Calculated properties

Compound  Case  Method  Remark  (0/-1) charge transition level above the a-InGa3Zn2O8 VBM [eV]
Ga on Hf's site near the interface of amorphous HfO2 on amorphous InGa3Zn2O8  1.9 Å into the amorphous HfO2 from interface 1, at a site bonded to 6 O  TASK  one site in one model; a metastable level in HSE06; the same calculation in HSE06 missed its lab check  0.68